Calculated properties

Task: estimate the RPBE result for tetragonal MoYSi [P4/nmm, tetragonal] (remark: without LO-TO splitting).
Answer: ω_max(Γ) 330 cm⁻¹